Q: What does r2SCAN+D3(BJ) give for niobium molybdenum sulfide (Nb3MoS8) [R3m] (-1.5% (0001) biaxial strain) (remark: without LO-TO splitting)?
A: The top optical phonon is 404 cm⁻¹.

Task: estimate the DFT-r2SCAN result for ordered Ga0.25Al0.75N [P-4m2] (+2% (100) biaxial strain) (remark: without LO-TO splitting).
Answer: top optical phonon 816 cm⁻¹

Q: What does MACE-MPA-0 (machine-learned potential) give for ReAg8 [I4/mmm] (on the lattice of RePt8) (remark: without LO-TO splitting)?
A: The top optical phonon is 200 cm⁻¹.

Q: What does DFT-PBEsol give for ordered CdGe0.5Si0.5P2 [I-4] (at p = 3 GPa) (remark: without LO-TO splitting)?
A: The top optical phonon is 483 cm⁻¹.

Q: What does DFT-HSE06 give for iron silicide (FeSi2) [Fm-3m] (+3.6% (001) biaxial strain, out-of-plane dimension fixed) (remark: doubtful: differences from other cells or methods may come from unequal k-meshes, smearings or other settings; without LO-TO splitting)?
A: The top optical phonon is 288 cm⁻¹.

Task: estimate the r2SCAN+D3(BJ) result for GeBiSe3 [R-3] (remark: without LO-TO splitting).
Answer: top optical phonon 321 cm⁻¹

Task: estimate the DFT-r2SCAN result for ordered Mg0.5Hg0.5SnP2 [I-4] (under uniaxial strain of -1.6% in the [001] direction) (remark: without LO-TO splitting).
Answer: top optical phonon 366 cm⁻¹

Task: estimate the DFT-PBEsol result for zinc tin sulfide (Zn4SnS5) [I4/mmm] (remark: without LO-TO splitting).
Answer: top optical phonon 316 cm⁻¹

Task: estimate the DFT-PBEsol result for barium platinum telluride (BaPtTe6) [P-1] (remark: doubtful: this method may have relaxed the cell to another structure than the given one; without LO-TO splitting).
Answer: top optical phonon 180 cm⁻¹

Task: estimate the DFT-PBEsol result for barium bismuth tantalum oxide (Ba2BiTaO6) [C2/m] (+2% (100) biaxial strain) (remark: without LO-TO splitting).
Answer: top optical phonon 738 cm⁻¹

Q: What does DFT-r2SCAN give for C5Sn3 [R3m] (remark: without LO-TO splitting)?
A: The top optical phonon is 954 cm⁻¹.

Q: What does MACE-MPA-0 (machine-learned potential) give for barium copper germanide (BaCuGe3) [I4mm] (remark: without LO-TO splitting)?
A: The top optical phonon is 169 cm⁻¹.

Task: estimate the DFT-PBEsol result for the Ta-Rh compound TaRh [P21/m] (remark: without LO-TO splitting).
Answer: top optical phonon 212 cm⁻¹

Q: What does DFT-r2SCAN give for the La-Cu-Bi compound LaCuBi2 [P4/nmm] (remark: without LO-TO splitting)?
A: The top optical phonon is 139 cm⁻¹.

Task: estimate the DFT-HSE06 result for ordered In0.5Al0.5As0.25Sb0.75 [P-4m2] (remark: without LO-TO splitting).
Answer: top optical phonon 336 cm⁻¹

Task: estimate the HSE03 result for the Mo-Cu-Al compound Mo2CuAl [P4/mmm] (using the Ti2CuAl cell parameters) (remark: without LO-TO splitting).
Answer: top optical phonon 344 cm⁻¹

Task: estimate the DFT-r2SCAN result for Cs2PbZn2Se4 [C2/m] (remark: without LO-TO splitting).
Answer: top optical phonon 231 cm⁻¹

Task: estimate the DFT-PBEsol result for Cs3RbLi2P2 [Pm] (+3% uniaxial strain along [100], other dimensions held) (remark: without LO-TO splitting).
Answer: top optical phonon 490 cm⁻¹

Q: What does r2SCAN+rVV10 give for TlCdFBr2 [P21/m] (+0.5% biaxial strain in the (001) plane) (remark: without LO-TO splitting)?
A: The top optical phonon is 333 cm⁻¹.

Q: What does DFT-r2SCAN give for TiRuTe [F-43m] (remark: without LO-TO splitting)?
A: The top optical phonon is 232 cm⁻¹.

Task: estimate the HISS result for Mo6AlGe [Pm-3] (remark: without LO-TO splitting).
Answer: top optical phonon 369 cm⁻¹

Task: estimate the MACE-MPA-0 (machine-learned potential) result for In3BN2P2 [P-4m2] (remark: without LO-TO splitting).
Answer: top optical phonon 470 cm⁻¹

Task: estimate the SevenNet-l3i5 (machine-learned potential) result for Ta2Si3C5 [P3m1] (uniaxial strain ∥ [0001]: -2.25%, transverse dimensions constant) (remark: without LO-TO splitting).
Answer: top optical phonon 881 cm⁻¹

Q: What does DFT-r2SCAN give for Li2YInSeS3 [Pm] (remark: without LO-TO splitting)?
A: The top optical phonon is 307 cm⁻¹.